triclinic Ta2Mg2O7 [P-1], mobile holes (h⁺)
functional: HSE06 + SOC
absolute Seebeck coefficient S(T = 300 K) at doping level N = 1e+18 cm⁻³: 696 μV/K
absolute Seebeck coefficient S(T = 300 K) at doping level N = 1e+19 cm⁻³: 498 μV/K
absolute Seebeck coefficient S(T = 300 K) at doping level N = 1e+20 cm⁻³: 302 μV/K
absolute Seebeck coefficient S(T = 300 K) at doping level N = 1e+21 cm⁻³: 125 μV/K

monoclinic HgAg2SiSe3S [Cm], mobile electrons
functional: HSE06 + SOC
absolute Seebeck coefficient S(T = 300 K) at doping level N = 1e+18 cm⁻³: -285 μV/K
absolute Seebeck coefficient S(T = 300 K) at doping level N = 1e+19 cm⁻³: -115 μV/K
absolute Seebeck coefficient S(T = 300 K) at doping level N = 1e+20 cm⁻³: -33 μV/K

tetragonal AuAg2AsS4 [I-4], mobile holes (h⁺)
functional: HSE06 + SOC
absolute Seebeck coefficient S(T = 300 K) at doping level N = 1e+18 cm⁻³: 482 μV/K
absolute Seebeck coefficient S(T = 300 K) at doping level N = 1e+19 cm⁻³: 302 μV/K
absolute Seebeck coefficient S(T = 300 K) at doping level N = 1e+20 cm⁻³: 199 μV/K
absolute Seebeck coefficient S(T = 300 K) at doping level N = 1e+21 cm⁻³: 112 μV/K

trigonal Ca2SrN2 [P-3m1], mobile holes (h⁺)
functional: HSE06 + SOC
absolute Seebeck coefficient S(T = 300 K) at doping level N = 1e+18 cm⁻³: 666 μV/K
absolute Seebeck coefficient S(T = 300 K) at doping level N = 1e+19 cm⁻³: 468 μV/K
absolute Seebeck coefficient S(T = 300 K) at doping level N = 1e+20 cm⁻³: 274 μV/K
absolute Seebeck coefficient S(T = 300 K) at doping level N = 1e+21 cm⁻³: 109 μV/K

monoclinic RhSbP [P21/c], mobile electrons
functional: r²SCAN + SOC
remark: The undoped crystal's own electrons and holes change the coefficient by 10 μV/K or more up to 10¹⁹ per cm³ at 600 K and up to 10²⁰ at 900 K, and the second set's often at heavier doping and lower temperature too. Those values, of which some even have their sign reversed, hang on the gap, and on giving electrons and holes the same relaxation time. r2SCAN usually makes a gap too narrow. HSE06 gives these bands a gap of 0.71 eV
absolute Seebeck coefficient S(T = 300 K) at doping level N = 1e+18 cm⁻³: -571 μV/K
absolute Seebeck coefficient S(T = 300 K) at doping level N = 1e+19 cm⁻³: -375 μV/K
absolute Seebeck coefficient S(T = 300 K) at doping level N = 1e+20 cm⁻³: -198 μV/K
absolute Seebeck coefficient S(T = 300 K) at doping level N = 1e+21 cm⁻³: -88 μV/K

monoclinic SnCaBa2S4 [P2/m], mobile holes (h⁺)
functional: HSE06 + SOC
absolute Seebeck coefficient S(T = 300 K) at doping level N = 1e+18 cm⁻³: 494 μV/K
absolute Seebeck coefficient S(T = 300 K) at doping level N = 1e+19 cm⁻³: 304 μV/K
absolute Seebeck coefficient S(T = 300 K) at doping level N = 1e+20 cm⁻³: 163 μV/K
absolute Seebeck coefficient S(T = 300 K) at doping level N = 1e+21 cm⁻³: 82 μV/K

trigonal SbS [P-3m1], mobile holes (h⁺)
functional: r²SCAN + SOC
remark: The undoped crystal's own electrons and holes change the coefficient by 10 μV/K or more up to 10²⁰ per cm³ at 300 K, up to 10²⁰ at 600 K and up to 10²⁰ at 900 K, and the second set's often at heavier doping and lower temperature too. Those values, of which some even have their sign reversed, hang on the gap, and on giving electrons and holes the same relaxation time. r2SCAN usually makes a gap too narrow. HSE06 gives these bands a gap of 0.05 eV
absolute Seebeck coefficient S(T = 300 K) at doping level N = 1e+18 cm⁻³: -55 μV/K
absolute Seebeck coefficient S(T = 300 K) at doping level N = 1e+19 cm⁻³: -43 μV/K
absolute Seebeck coefficient S(T = 300 K) at doping level N = 1e+20 cm⁻³: 48 μV/K
absolute Seebeck coefficient S(T = 300 K) at doping level N = 1e+21 cm⁻³: 15 μV/K

rhombohedral In4HgP4S [R3m], mobile holes (h⁺)
functional: r²SCAN + SOC
remark: The undoped crystal's own electrons and holes change the coefficient by 10 μV/K or more up to 10¹⁸ per cm³ at 900 K, and the second set's often at heavier doping and lower temperature too. Those values hang on the gap, and on giving electrons and holes the same relaxation time. r2SCAN usually makes a gap too narrow. HSE06 gives these bands a gap of 1.16 eV
absolute Seebeck coefficient S(T = 300 K) at doping level N = 1e+18 cm⁻³: 468 μV/K
absolute Seebeck coefficient S(T = 300 K) at doping level N = 1e+19 cm⁻³: 279 μV/K
absolute Seebeck coefficient S(T = 300 K) at doping level N = 1e+20 cm⁻³: 123 μV/K
absolute Seebeck coefficient S(T = 300 K) at doping level N = 1e+21 cm⁻³: 46 μV/K